The fluorine-lithium pair (FN–LiGa) in wurtzite gallium mononitride in P6₃mc (charge +1, spin 1/2, about Cs symmetry, nucleus: Ga with 4 N at 1.94 to 1.95 Å, 4.39 Å from the atom with the most spin, mean of 2 alike) was studied in HSE06 (remark: the isotropic part lacks core polarization), where its smallest-magnitude principal value of the ⁶⁹Ga hyperfine tensor equals -6.21 MHz, its intermediate-magnitude principal value of the ⁶⁹Ga hyperfine tensor equals -8.75 MHz and its ⁶⁹Ga A-tensor eigenvalue of largest magnitude equals -9.09 MHz.